{"compound": "Cu₂PuSi₂(100) surface", "space_group": "I4/mmm", "system": "3.9-Å-thick slab", "method": "DFT (PBEsol)", "remark": "not the ground state", "work function [eV]": 4.08}
{"compound": "PtNb₄(100) surface", "space_group": "Fmmm", "system": "6.9-Å-thick slab", "method": "DFT (PBEsol)", "work function [eV]": 3.90}
{"compound": "Mg₂Sr₃(110) surface", "space_group": "P4/mmm", "system": "11.8-Å-thick slab", "method": "r2SCAN+SOC", "work function [eV]": 2.78}
{"compound": "Sn₂Ir₂Zn(112̄0) surface", "space_group": "P3̄m1", "system": "8.7-Å-thick slab", "method": "DFT (PBEsol)", "work function [eV]": 4.73}
{"compound": "SnAuPd₃", "system": "slab model of the (001) surface, thickness ≈ 9 Å, indices referred to the ordered cell, Sb substituted for the outermost Sn", "method": "HSE06 hybrid DFT", "work function [eV]": 4.92}
{"compound": "WNb₂S₄Se₂", "space_group": "Cm", "system": "two-dimensional (2D) nanosheet, 2-layer-thick film", "method": "HISS+SOC", "remark": "doubtful", "work function [eV]": 6.33}
{"compound": "RuV₇(100) surface", "space_group": "I4/mmm", "system": "6.3-Å-thick slab", "method": "HSE06 hybrid DFT", "work function [eV]": 4.91}
{"compound": "Zn₄AuCa₅(110) surface", "space_group": "P4/mmm", "system": "5.1-Å-thick slab", "method": "DFT (PBEsol)", "work function [eV]": 2.85}
{"compound": "ZrSnS2Te2", "system": "P substituting for S (next to 2 Sn and 1 Zr) in a sheet, 1 in 12", "method": "SOGGA", "remark": "doubtful", "work function [eV]": 5.33}
{"compound": "Zn₂CoSc₃(110) surface", "space_group": "P4/mmm", "system": "9.0-Å-thick slab", "method": "r2SCAN meta-GGA", "work function [eV]": 3.83}
{"compound": "PtAs(101̄0) surface", "space_group": "P6₃/mmc", "system": "10.1-Å-thick slab", "method": "EV93", "work function [eV]": 4.35}
{"compound": "Sn₂HfMg(101̄0) surface", "space_group": "R3̄m", "system": "3.8-Å-thick slab", "method": "r2SCAN meta-GGA", "work function [eV]": 4.15}
{"compound": "GaZn₂Y₃(110) surface", "space_group": "P4/mmm", "system": "9.9-Å-thick slab", "method": "WC", "work function [eV]": 2.93}
{"compound": "WPd4Au", "space_group": "Pmmm", "system": "(110) surface, 4.5 Å film", "method": "MS-PBEl", "work function [eV]": 4.86}
{"compound": "Ti3Se2", "space_group": "I4/mmm", "system": "sheet, 2 layers", "method": "DFT-LDA", "work function [eV]": 4.51}
{"compound": "Au₄Nb(110) surface", "space_group": "I4/m", "system": "4.5-Å-thick slab", "method": "DFT (PBEsol)", "work function [eV]": 4.98}
{"compound": "TaTi₂Ge₆(001) surface", "space_group": "C222", "system": "13.5-Å-thick slab", "method": "r2SCAN meta-GGA", "work function [eV]": 4.16}
{"compound": "Zn₃Y", "system": "slab model of the (001) surface, approximately 10 Å thick, with Li on the outermost Zn sites", "method": "DFT (PBEsol)", "work function [eV]": 2.62}
{"compound": "IrMgGe(101̄0) surface", "space_group": "P6̄2m", "system": "22.8-Å-thick slab", "method": "r2SCAN meta-GGA", "work function [eV]": 4.17}
{"compound": "Mn₃Si(100) surface", "space_group": "Pmmn", "system": "10.2-Å-thick slab", "method": "r2SCAN meta-GGA", "remark": "doubtful", "work function [eV]": 4.58}
{"compound": "Sn₂V(0001) surface", "space_group": "P6₄22", "system": "4.9-Å-thick slab", "method": "HSEsol", "work function [eV]": 4.30}
{"compound": "Co₂LaAsN(100) surface", "space_group": "Cmcm", "system": "3.7-Å-thick slab", "method": "WC", "remark": "doubtful", "work function [eV]": 3.15}
{"compound": "Al₅Zn₂Sr(010) surface", "space_group": "Immm", "system": "7.3-Å-thick slab", "method": "r2SCAN meta-GGA", "work function [eV]": 3.90}
{"compound": "MoNb₂(001) surface", "space_group": "I4/mmm", "system": "14.6-Å-thick slab", "method": "DFT (PBEsol)", "work function [eV]": 3.86}
{"compound": "PtY₂Si(001) surface", "space_group": "P2₁/m", "system": "7.3-Å-thick slab", "method": "HSEsol+SOC", "remark": "doubtful", "work function [eV]": 2.58}
{"compound": "NiAgCu2", "space_group": "R3m", "system": "(11-20) surface, 3.9 Å film", "method": "HISS", "remark": "doubtful", "work function [eV]": 4.15}
{"compound": "Ni₂CaP₄(100) surface", "space_group": "Fddd", "system": "3.8-Å-thick slab", "method": "DFT (PBEsol)", "work function [eV]": 4.44}
{"compound": "RhPdO2", "space_group": "R-3m", "system": "(10-10) surface, 4.4 Å film", "method": "r2SCAN meta-GGA", "work function [eV]": 5.83}
{"compound": "Sc4WRu5", "space_group": "P4/mmm", "system": "(110) surface, 4.4 Å film", "method": "DFT (PBEsol)", "work function [eV]": 3.96}
{"compound": "NiS₂", "system": "slab model of the (100) surface, approximately 9 Å thick, with O on the outermost S sites", "method": "r2SCAN meta-GGA", "work function [eV]": 5.39}
{"compound": "Al₆Cu₂AgNi(112̄0) surface", "space_group": "P3m1", "system": "8.3-Å-thick slab", "method": "r2SCAN+rVV10", "work function [eV]": 4.73}
{"compound": "W2CoPt", "space_group": "I4/mmm", "system": "(100) surface, 5.6 Å film", "method": "HSE03+SOC", "work function [eV]": 4.55}